Simulation summary

Calculations on a free-standing 2D crystal of GeCrTe$_{3}$ in R$\bar{3}$ (2-layer) with r2SCAN+rVV10 yield an electron affinity of 4.58 eV.
With AM05, we obtain for the point defect As$_{P}^{0}$ (next to 4 Al) in InAl$_{4}$P$_{3}$As$_{2}$ in R3m (40-atom supercell, referenced to the pure elements) (remark: doubtful: it includes the strain energy of another functional's geometry) a defect formation energy of 0.19 eV.
With r2SCAN meta-GGA, we obtain for the point defect v$_{In}^{0}$ (site 2 of 2) in ordered Sc$_{0.5}$In$_{0.5}$N in P2/m (periodic cell with 24 atoms) a mean outward shift of the defect site's first shell of neighbours of 0.114 Å and a largest shift of a host atom of 0.122 Å.
With GGA-PBE, we obtain for the (010) surface of TaW in Cmmm (13.7 Å film) a work function of 4.79 eV.